{"compound": "a-Ga₂O₃", "system": "O atom (bonded to 3 Ga; 3.13 Å from the defect) at an O vacancy holding one H (charge -1; as H on metal; the missing O was bonded to 3 Ga; nearest metals Ga at 1.4 Å, Ga at 1.5 Å, Ga at 2.6 Å, Ga at 2.8 Å and Ga at 3.4 Å)", "method": "LAK on r²SCAN geometries", "remark": "such values missed their lab check; a learned potential made the glass; the structure isn't a minimum in HSE06; metals trap two of the electrons", "¹⁷O QCC (C_Q) [MHz]": 4.57}
{"compound": "amorphous In-Zn oxide (In:Zn = 5:1)", "system": "O atom (bonded to 4 In; 3.58 Å from the defect) at interstitial H (charge -1; as a hydroxyl; nearest metals Zn at 2.4 Å, Zn at 2.4 Å, Zn at 2.5 Å, In at 2.5 Å and In at 3.1 Å)", "method": "HSE06 on r²SCAN geometries", "remark": "such values missed their lab check; a learned potential made the glass; metals trap two of the electrons, and in HSE06 such forms are almost never as stable as charge +1; includes a lasting rearrangement of the glass", "¹⁷O QCC (C_Q) [MHz]": -2.55}
{"compound": "amorphous In-Ga oxide (In:Ga = 1:1)", "system": "O atom (bonded to 3 In; 2.55 Å from the defect) at an O vacancy holding one H (charge -1; as H on metal; the missing O was bonded to 1 In and 2 Ga; nearest metals Ga at 1.6 Å, Ga at 1.6 Å, In at 2.3 Å, In at 3.4 Å and Ga at 3.6 Å)", "method": "DFT (r2SCAN)", "remark": "such values missed their lab check; a learned potential made the glass; metals trap two of the electrons, and in HSE06 such forms are almost never as stable as charge +1", "¹⁷O QCC (C_Q) [MHz]": 3.53, "asymmetry parameter η of the electric field gradient tensor": 0.68}
{"compound": "a-In₂O₃", "system": "O atom (bonded to 4 In at 2.21 to 2.38 Å), quenched structure 6, no defects", "method": "r²SCAN with semicore states", "remark": "such values missed their lab check; a learned potential made the glass", "¹⁷O QCC (C_Q) [MHz]": 2.90}
{"compound": "amorphous multicomponent oxide with In, Ga and Zn cations in a mole ratio of 10:1:1", "system": "O atom (bonded to 4 In at 2.09 to 2.30 Å), quenched structure 7, no defects", "method": "LAK on r²SCAN geometries", "remark": "such values missed their lab check; a learned potential made the glass", "¹⁷O QCC (C_Q) [MHz]": 2.33}
{"compound": "amorphous GaZnO_x (Ga/Zn = 5/1)", "system": "O atom (bonded to 3 Ga; to 4 Ga without the defect; 3.05 Å from the defect) at an O vacancy (charge +2; the missing O was bonded to 3 Ga; nearest metals Ga at 1.6 Å, Ga at 2.2 Å, Ga at 2.6 Å, Ga at 3.3 Å and Ga at 3.4 Å)", "method": "DFT (r2SCAN)", "remark": "such values missed their lab check; a learned potential made the glass; includes a lasting rearrangement of the glass; the sign means little, as η is near 1", "¹⁷O QCC (C_Q) [MHz]": -4.37, "asymmetry parameter η of the electric field gradient tensor": 0.97}
{"compound": "amorphous In-Ga-Zn oxide (In:Ga:Zn = 2:1:3)", "system": "O atom (bonded to 2 In, 1 Ga and 1 Zn; 2.83 Å from the defect) at an O vacancy holding one H (charge +1; as H on metal; the missing O was bonded to 3 In; nearest metals In at 2.1 Å, In at 2.2 Å, In at 2.6 Å, Ga at 2.7 Å and Ga at 3.2 Å)", "method": "DFT (r2SCAN)", "remark": "such values missed their lab check; a learned potential made the glass; the sign means little, as η is near 1", "¹⁷O QCC (C_Q) [MHz]": -1.47, "asymmetry parameter η of the electric field gradient tensor": 0.96}
{"compound": "amorphous multicomponent oxide with In, Ga and Zn cations in a mole ratio of 3:1:2", "system": "O atom (bonded to 3 In and 1 Zn; 3.99 Å from the defect) at an O vacancy holding two H (charge +2; as one H on metal and a hydroxyl; the missing O was bonded to 1 In and 2 Zn; nearest metals Zn at 1.9 Å, Zn at 2.0 Å, In at 2.1 Å, In at 3.3 Å and Ga at 3.4 Å)", "method": "LAK on r²SCAN geometries", "remark": "such values missed their lab check; a learned potential made the glass", "¹⁷O QCC (C_Q) [MHz]": 0.86}
{"compound": "amorphous multicomponent oxide with In, Ga and Zn cations in a mole ratio of 2:3:1", "system": "O atom (bonded to 1 In and 2 Ga; 2.80 Å from the defect) at an O vacancy holding one H (charge +1; as H on metal; the missing O was bonded to 1 In and 2 Ga; nearest metals Ga at 1.8 Å, In at 2.2 Å, Ga at 2.5 Å, Ga at 3.4 Å and Ga at 3.8 Å)", "method": "HSE06 on r²SCAN geometries", "remark": "such values missed their lab check; a learned potential made the glass", "¹⁷O QCC (C_Q) [MHz]": 4.67}
{"compound": "amorphous multicomponent oxide with In, Ga and Zn cations in a mole ratio of 1:2:1", "system": "O atom (bonded to 1 In, 1 Ga and 1 Zn; 3.54 Å from the defect) at an O vacancy (charge +2; the missing O was bonded to 2 In, 1 Ga and 1 Zn; nearest metals In at 2.3 Å, In at 2.5 Å, Ga at 2.5 Å, Zn at 2.5 Å and In at 3.3 Å)", "method": "LAK on r²SCAN geometries", "remark": "such values missed their lab check; a learned potential made the glass", "¹⁷O QCC (C_Q) [MHz]": 3.34}
{"compound": "amorphous InGaO_x (In/Ga = 3/1)", "system": "O atom (bonded to 2 In and 1 Ga; to 3 In and 1 Ga without the defect; 3.56 Å from the defect) at an O vacancy holding two H (charge +2; as one H on metal and a hydroxyl; the missing O was bonded to 4 In; nearest metals In at 2.2 Å, In at 2.2 Å, In at 2.2 Å, In at 2.7 Å and In at 3.8 Å)", "method": "HSE06 on r²SCAN geometries", "remark": "such values missed their lab check; a learned potential made the glass", "¹⁷O QCC (C_Q) [MHz]": 3.17}
{"compound": "amorphous In-Ga-Zn oxide (In:Ga:Zn = 2:1:1)", "system": "O atom (bonded to 4 In at 2.06 to 2.23 Å), defect-free, quenched sample 8", "method": "r²SCAN with semicore states", "remark": "such values missed their lab check; a learned potential made the glass", "¹⁷O QCC (C_Q) [MHz]": 2.17}
{"compound": "a-InGaZnO₄ cooled at a rate of 270 × 10¹² K/s", "system": "O atom (bonded to 2 Ga and 1 Zn; 3.62 Å from the defect) at an O vacancy with one H 3.5 Å away (charge -1; as H on metal; the missing O was bonded to 1 In and 3 Zn; the metals nearest to the vacant site are In at 1.6 Å, In at 1.8 Å, Zn at 2.0 Å, Zn at 3.6 Å and In at 3.9 Å)", "method": "DFT (r2SCAN)", "remark": "such values missed their lab check; a learned potential made the glass; metals trap two of the electrons, and in HSE06 such forms are almost never as stable as charge +1; includes a lasting rearrangement of the glass", "¹⁷O QCC (C_Q) [MHz]": 3.73, "asymmetry parameter η of the electric field gradient tensor": 0.77}
{"compound": "amorphous InZnO_x (In/Zn = 1/2)", "system": "O atom (bonded to 1 In and 4 Zn at 1.97 to 2.43 Å), quenched structure 7, no defects", "method": "LAK on r²SCAN geometries", "remark": "such values missed their lab check; a learned potential made the glass", "¹⁷O QCC (C_Q) [MHz]": 2.39}
{"compound": "amorphous Ga-Zn oxide (Ga:Zn = 1:5)", "system": "O atom (bonded to 4 Zn; 3.05 Å from the defect) at an O vacancy holding one H (charge +1; as H on metal; the missing O was bonded to 1 Ga and 3 Zn; nearest metals Zn at 1.9 Å, Ga at 2.0 Å, Zn at 2.0 Å, Zn at 2.4 Å and Zn at 3.1 Å)", "method": "HSE06 on r²SCAN geometries", "remark": "such values missed their lab check; a learned potential made the glass", "¹⁷O QCC (C_Q) [MHz]": -1.85}
{"compound": "amorphous In-Ga-Zn oxide (In:Ga:Zn = 1:4:1)", "system": "O atom (bonded to 1 In and 2 Ga; 2.93 Å from the defect) at an O vacancy (charge 0; the missing O was bonded to 1 In, 2 Ga and 1 Zn; nearest metals Ga at 1.5 Å, Zn at 1.7 Å, Ga at 2.3 Å, In at 2.3 Å and Ga at 3.5 Å)", "method": "HSE06 on r²SCAN geometries", "remark": "such values missed their lab check; a learned potential made the glass", "¹⁷O QCC (C_Q) [MHz]": 5.93}
{"compound": "amorphous multicomponent oxide with In, Ga and Zn cations in a mole ratio of 3:1:1", "system": "O atom (neighbours Zn at 2.05 Å (which has 4 O), Zn at 2.08 Å (4 O), In at 2.10 Å (5 O), In at 2.16 Å (4 O); 2.46 Å from the defect) at an O vacancy (charge +2; the missing O was bonded to 3 In and 1 Zn; nearest metals In at 2.5 Å, In at 2.6 Å, Zn at 2.7 Å, In at 2.9 Å and In at 3.4 Å)", "method": "LAK on r²SCAN geometries", "remark": "such values missed their lab check; a learned potential made the glass", "¹⁷O QCC (C_Q) [MHz]": 2.49, "asymmetry parameter η of the electric field gradient tensor": 0.36}
{"compound": "amorphous GaZnO_x (Ga/Zn = 2/1)", "system": "O atom (bonded to 2 Ga and 1 Zn; 2.58 Å from the defect) at an O vacancy holding two H (charge 0; as two H on metals; the missing O was bonded to 2 Ga and 1 Zn; nearest metals Ga at 1.7 Å, Zn at 1.8 Å, Ga at 2.1 Å, Ga at 3.0 Å and Ga at 3.3 Å)", "method": "DFT (r2SCAN)", "remark": "such values missed their lab check; a learned potential made the glass", "¹⁷O QCC (C_Q) [MHz]": 5.53, "asymmetry parameter η of the electric field gradient tensor": 0.40}
{"compound": "amorphous InGaO_x (In/Ga = 1/5)", "system": "O atom (bonded to 3 Ga; 3.25 Å from the defect) at an O vacancy with one H 2.9 Å away (charge -1; as H on metal; the missing O was bonded to 4 Ga; the metals nearest to the vacant site are Ga at 1.4 Å, Ga at 1.5 Å, Ga at 2.4 Å, Ga at 3.5 Å and Ga at 3.8 Å)", "method": "LAK on r²SCAN geometries", "remark": "such values missed their lab check; a learned potential made the glass; metals trap two of the electrons, and in HSE06 such forms are almost never as stable as charge +1", "¹⁷O QCC (C_Q) [MHz]": 5.72}
{"compound": "amorphous GaZnO_x (Ga/Zn = 1/2)", "system": "O atom (bonded to 4 Zn; 3.18 Å from the defect) at interstitial H (charge +1; as a hydroxyl; nearest metals Zn at 2.3 Å, Zn at 2.4 Å, Ga at 2.5 Å, Zn at 2.5 Å and Zn at 2.5 Å)", "method": "DFT (r2SCAN)", "remark": "such values missed their lab check; a learned potential made the glass", "¹⁷O QCC (C_Q) [MHz]": -2.33, "asymmetry parameter η of the electric field gradient tensor": 0.55}
{"compound": "amorphous In-Ga oxide (In:Ga = 2:1)", "system": "O atom (bonded to 3 In and 1 Ga; 2.90 Å from the defect) at interstitial H (charge -1; as a hydroxyl; nearest metals In at 2.6 Å, In at 2.8 Å, In at 2.8 Å, In at 2.8 Å and Ga at 2.8 Å)", "method": "LAK on r²SCAN geometries", "remark": "such values missed their lab check; a learned potential made the glass; metals trap two of the electrons, and in HSE06 such forms are almost never as stable as charge +1; includes a lasting rearrangement of the glass", "¹⁷O QCC (C_Q) [MHz]": 2.18}
{"compound": "amorphous InZnO_x (In/Zn = 1/5)", "system": "O atom (bonded to 4 Zn; 3.55 Å from the defect) at an O vacancy with one H 2.7 Å away (charge -1; as H on metal; the missing O was bonded to 4 Zn; the metals nearest to the vacant site are Zn at 1.6 Å, Zn at 1.7 Å, Zn at 1.7 Å, Zn at 2.8 Å and Zn at 3.1 Å)", "method": "DFT (r2SCAN)", "remark": "such values missed their lab check; a learned potential made the glass; metals trap two of the electrons, and in HSE06 such forms are almost never as stable as charge +1", "¹⁷O QCC (C_Q) [MHz]": 1.30, "asymmetry parameter η of the electric field gradient tensor": 0.79}
{"compound": "amorphous InZnO_x (In/Zn = 1/1)", "system": "O atom (bonded to 1 In and 3 Zn; 2.93 Å from the defect) at an O vacancy holding one H (charge +1; as H on metal; the missing O was bonded to 1 In and 2 Zn; nearest metals Zn at 1.7 Å, Zn at 1.9 Å, In at 2.2 Å, Zn at 3.3 Å and Zn at 3.5 Å)", "method": "HSE06 on r²SCAN geometries", "remark": "such values missed their lab check; a learned potential made the glass", "¹⁷O QCC (C_Q) [MHz]": -2.19}
{"compound": "amorphous GaZnO_x (Ga/Zn = 1/1)", "system": "O atom (bonded to 2 Ga and 1 Zn; to 2 Ga and 2 Zn without the defect; 2.81 Å from the defect) at an O vacancy holding one H (charge +1; as H on metal; the missing O was bonded to 1 Ga and 2 Zn; nearest metals Zn at 1.7 Å, Zn at 2.0 Å, Ga at 2.9 Å, Ga at 3.0 Å and Ga at 3.4 Å)", "method": "DFT (r2SCAN)", "remark": "such values missed their lab check; a learned potential made the glass", "¹⁷O QCC (C_Q) [MHz]": -6.03, "asymmetry parameter η of the electric field gradient tensor": 0.43}